Simulation summary

When tin titanium selenide (Sn₂TiSe₆) [C2/m, monoclinic] is calculated with vdW-DF2, the density of states within about 0.2 eV of the Fermi level is 0.431 states/eV per atom.
We ran DFT-r2SCAN on SrMg₂Y intermetallic [Fm-3m, cubic] and found that its density of states within about 0.2 eV of the Fermi level is 0.901 states/eV per atom, its mean Fermi velocity is 4.002 10⁵ m/s, its Drude plasma energy (mean over directions) is 4.035 eV and its resistivity times mean free path, ρλ (mean over directions) is 13.89 10⁻¹⁶ Ω m².